Simulation summary

crystal & symmetry & system & functional & remark & result \\
\hline
tantalum nitride (Ta$_4$N$_5$) & I4/m & (001) facet, slab thickness = 8.5 Å & PET-OMat-S (machine-learned potential) & - & surface energy 1.24 J/m² \\
A15 Nb3Ge & Pm-3n & Bi substituting for Ge, 1 in 8 & optB86b-vdW & doubtful & density of states within about 0.4 eV of the Fermi level 0.976 states/eV per atom \\
SiSn & P3m1 & substitutional Sb on the Sn site (Sb$_\text{Sn}$) (site 1 of 3), 1 of 12 replaced & SevenNet-0 (machine-learned potential) & - & substitution energy 0.04 eV \\
indium aluminum antimonide (InAl$_4$Sb$_5$) & Cm & - & DFT (PBEsol) & doubtful: the k-mesh, or the interpolation on it, may be too coarse & lattice constant a 7.626 Å; lattice constant b 4.425 Å; lattice constant c 18.15 Å \\